First-principles data

Crystal; Space group; Case; Theory; Result
TlCu3Te3; Cmcm, No. 63; -; DFT (r2SCAN); "ρ 6.84 g cm⁻³; energy relative to the most stable decomposition products 31 meV/atom; total density of states (TDOS) at E_F 0.36 per eV per atom"
GdAgHg7Cd3Te4Se8; P1, No. 1; -; HSEsol; "ρ 7.17 g cm⁻³; energy relative to the most stable decomposition products 81 meV/atom"
Se5S; C2, No. 5; -; r2SCAN+rVV10; "ρ 4.46 g cm⁻³; energy relative to the most stable decomposition products 11 meV/atom; cohesive energy 2.75 eV/atom"
Mn3TiN4; Pm-3m; -; DFT (r2SCAN); "ρ 6.00 g cm⁻³; energy relative to the most stable decomposition products 4 meV/atom; cohesive energy 5.12 eV/atom; total density of states (TDOS) at E_F 0.33 per eV per atom"
Ca2CuMoO6; P2_1/c, No. 14; -; r2SCAN+U; "ρ 4.85 g cm⁻³; energy relative to the most stable decomposition products 67 meV/atom"
RbCr3O5; P21/m; -; DFT (r2SCAN); "ρ 5.07 g cm⁻³; energy relative to the most stable decomposition products 19 meV/atom; cohesive energy 5.11 eV/atom"
HgS8; P1, No. 1; spin polarisation off; r2SCAN+rVV10; "ρ 3.32 g cm⁻³; cohesive energy 2.73 eV/atom"
TaRe4C3; P-6m2, No. 187; -; DFT (r2SCAN); "ρ 17.39 g cm⁻³; energy relative to the most stable decomposition products 101 meV/atom; cohesive energy 7.76 eV/atom; total density of states (TDOS) at E_F 0.29 per eV per atom"
IrTa2O6; P4_2/mnm, No. 136; -; DFT (r2SCAN); "ρ 10.39 g cm⁻³; energy relative to the most stable decomposition products 236 meV/atom; cohesive energy 6.78 eV/atom; total density of states (TDOS) at E_F 0.15 per eV per atom"
SrSnO2; Pmmn; -; r2SCAN+rVV10; "ρ 4.82 g cm⁻³; energy relative to the most stable decomposition products 187 meV/atom; cohesive energy 4.97 eV/atom"
BaSiC3; R-3m, No. 166; -; DFT (r2SCAN); "ρ 4.10 g cm⁻³; energy relative to the most stable decomposition products 15 meV/atom; cohesive energy 6.15 eV/atom; total density of states (TDOS) at E_F 0.30 per eV per atom"
Ba2CdTe3; Pnma, No. 62; -; r2SCAN+rVV10; "ρ 5.70 g cm⁻³; energy relative to the most stable decomposition products -7 meV/atom; cohesive energy 3.80 eV/atom"